Simulation summary

Crystal & Symmetry & Case & Method & Remark & Result \\
\hline
wurtzite aluminium nitride & P63mc & vacancy-Ge pair (VAl–GeAl), charge -1, spin 1/2, about Cs symmetry, nucleus: Ge with 4 N at 1.79 to 1.91 Å, part of the defect, 4.9 Å from the atom with the most spin & r2SCAN on HSE06 geometries & the isotropic part lacks core polarization & a_iso(⁷³Ge) -0.11 MHz; ⁷³Ge anisotropic hf coupling A_aniso (A∥ = A_iso + 2A_aniso) -0.06 MHz \\
O(2×1)/W(110) with threefold-hollow adsorption at θ_O = 0.5 & - & adsorbed product of the step Ti(NMe2)4 → Ti(NMe2)3* + NMe2*, θ = 0.88 nm⁻² & r2SCAN on r2SCAN+rVV10 geometries & the product may have lower forms & work function Φ of the adsorbate/substrate system 4.17 eV \\
Ta substituting for Ru in amorphous Ru37Ta37N26 & - & mean across local environments, one per site & DFT-r2SCAN & not checked against measurements; a learned potential made the glass; only 1 site gave a value; sites were chosen for an easy hop of the host's atom & binding energy to a neighboring Ru vacancy (positive = attractive) 0.11 eV \\
Ru_W substitutional defect at the (103) symmetric [010]-tilt grain boundary in C11b WSi2 & - & Γ = 1/1.00 atoms/nm² & DFT-PBEsol & not checked against measurements & ΔW_sep per solute atom (Rice-Wang), solute at the most stable site of either fracture surface, negative for embrittlement -1.48 eV \\
amorphous ternary oxide containing gallium and zinc in a mole ratio of 5 to 1 & - & Ga atom (bonded to 4 O; 2.78 Å from the defect) at an O vacancy (charge +2; the missing O was bonded to 3 Ga; nearest metals Ga at 1.9 Å, Ga at 2.8 Å, Ga at 2.9 Å, Ga at 3.1 Å and Ga at 3.6 Å) & HSE06 on r2SCAN geometries & such values missed their lab check; a learned potential made the glass; includes a lasting rearrangement of the glass & ⁷¹Ga quadrupolar coupling constant C_Q 27.2 MHz \\
aqueous [Co(HSO4)(H2O)5]²⁺ ion & - & octahedral, singlet, ligand bound by 1 sulfuryl O, protonated at sulfuryl O; ligand, in any protonation state: sulfate & B3LYP-D4/C-PCM with no outer waters & - & O–H bond length for the most positively charged H 0.977 Å; zero-point energy correction 424.3 kJ mol⁻¹; coordination number of Co 6 \\
dissociation of adsorbed Si2Cl6 into 2 SiCl3* on Si-terminated tetragonal MoSi2(112) precovered with 12.1 F atoms nm⁻² & - & 1.24 nm² surface supercell & r2SCAN+rVV10//rev-vdW-DF2 & the same calculation in rev-vdW-DF2 missed its lab check on clean surfaces' barriers; the surface itself rearranges; may include a further rebuilding of the surface; only an estimate, as no saddle converged & activation energy from the adsorbed reactant 3.06 eV; transition-state energy relative to the gas-phase reactant 2.35 eV \\
cubic yttrium(III) oxide & Ia-3 & N-Hf pair (NO–HfY), charge -1, spin 1/2, on the Y site with 6 O at a mean 2.28 Å, about C1 symmetry, nucleus: N with 1 Hf at 2.03 Å and 3 Y at 2.31 to 2.34 Å, part of the defect, 5.4 Å from the atom with the most spin & PBEsol on HSE06 geometries & the sign means little, as η is near 1 & CQ(¹⁴N) -0.92 MHz \\